Calculated properties

Crystal & Symmetry & Theory & Remark & Result \\
\hline
tetragonal TeO2(100)/spinel MgSc2S4(100) junction & - & r2SCAN+rVV10 & - & work of interfacial separation 1.09 J m-2; closest atomic contact across the interface 1.96 Å; interfacial dipole energy -1.64 eV \\
tetragonal Pb2ZrTiO6(110) [perovskite (100)]/tetragonal InGaP2(001) [zincblende (100)] junction & - & r2SCAN+rVV10 & - & closest atomic contact across the interface 2.15 Å \\
Ru in Pt at 900 K & - & r2SCAN meta-GGA & - & free energy of solute segregation to grain boundaries 0.082 eV; solute segregation energy at the strongest trapping site -0.165 eV; solute misfit volume -1.81 Å3 \\
P-3m1 Ti2O(10-10) on Pnma Ca2Si(100) & - & r2SCAN+rVV10 & - & closest atomic contact across the interface 2.59 Å; interfacial dipole energy 2.07 eV \\
bilayer with SnS on top of GeI2 & - & HSE06 with r2SCAN's spin-orbit shift & - & calculated band gap E_g of the bottom layer 2.66 eV; calculated band gap E_g of the top layer 2.13 eV \\
Pm-3m SrTl(100) on Pnma BaH2(100) & - & r2SCAN+rVV10 & - & closest atomic contact across the interface 1.97 Å; interfacial dipole energy 1.15 eV \\
kagome Fe3Sn2 & R-3m & r2SCAN meta-GGA & - & volume 16.4 Å^3/atom \\
LaTiN2 & No. 59 & r2SCAN meta-GGA & - & calculated band-gap energy 0.00 eV \\
bilayer with Mg(OH)2 on top of WS2 & - & r2SCAN+rVV10 with HSE06 band edges & this method failed a lab check: barrier for holes & VBO (bottom layer − the top layer) -0.182 eV \\
layered LiNbO2(0001)/trigonal SnSe2(0001) junction & - & r2SCAN+rVV10 & - & work of interfacial separation 0.861 J m-2; closest atomic contact across the interface 2.51 Å; interfacial dipole energy -3.87 eV \\
cubic Ar(111) on top of hexagonal ZnS(10-10) [4H polytype] & - & r2SCAN+rVV10 with HSE06 band edges & - & VBO (film − the substrate) -4.44 eV; CBO (film − the substrate) 2.53 eV \\
cubic SrCl2(111)/rhombohedral RbLaO2(0001) junction & - & r2SCAN+rVV10 & - & work of interfacial separation 0.105 J m-2; closest atomic contact across the interface 3.44 Å; interfacial dipole energy 0.133 eV \\